First-principles data

Ge6SnSe8, neutral Sn-on-Se antisite (next to 2 Ge and 1 Sn) in a sheet, 30-atom supercell, elemental reference states by DFT (r2SCAN) (remark: doubtful: it includes the strain energy of another functional's geometry) → defect formation energy 1.61 eV
PZO (PbZrO3) [Imma], neutral Pb-on-Zr antisite, 30-atom supercell, elemental reference states by r2SCAN+rVV10 → defect formation energy 8.25 eV
Sn2InAu2Sb [R3m], neutral vacancy on the Sb sublattice, 24-atom supercell, elemental reference states by MS-B86bl (remark: doubtful: it includes the strain energy of another functional's geometry) → defect formation energy 0.43 eV
Sc2FeAl4Si2 [I4/mmm], neutral Al vacancy, 36-atom cell, from the pure elements by DFT (r2SCAN) → defect formation energy 2.38 eV
In4AlPAs4 [Cm], neutral Al-on-In antisite (site 4 of 4), 30-atom cell, from the pure elements by DFT-LDA (remark: doubtful: it includes the strain energy of another functional's geometry) → defect formation energy -0.38 eV
RbCs3S2 [P-4m2], neutral vacancy on the S sublattice, 24-atom supercell, elemental reference states by DFT (PBEsol) → defect formation energy 3.74 eV
CoPd9Cu2 [P4/mmm], neutral H interstitial, 48-atom cell, from the pure elements by DFT (PBEsol) (remark: not the ground state) → defect formation energy -0.22 eV
Si6C [R3m], neutral vacancy on the Si sublattice (site 10 of 12), 42-atom supercell, Si-rich conditions by DFT-LDA (remark: doubtful: it includes the strain energy of another functional's geometry) → defect formation energy 2.70 eV
SnNiPtSc [F-43m], neutral Sn-on-Pt antisite, 32-atom supercell, elemental reference states by DFT (PBEsol) → defect formation energy 2.42 eV
Al2CuAg2 [Imm2], neutral Al-on-Cu antisite, 35-atom supercell, elemental reference states by DFT (PBEsol) (remark: doubtful) → defect formation energy -0.04 eV
Al4In4As5Sb3 [Cm], neutral Al-on-As antisite (site 3 of 5), 32-atom supercell, elemental reference states by r2SCAN+D4+SOC (remark: doubtful: it includes the strain energy of another functional's geometry) → defect formation energy 2.08 eV
Cu3Rh3S8 [R-3m], neutral vacancy on the S sublattice (next to 2 Cu and 2 Rh), 28-atom supercell, elemental reference states by DFT (PBEsol) → defect formation energy 1.51 eV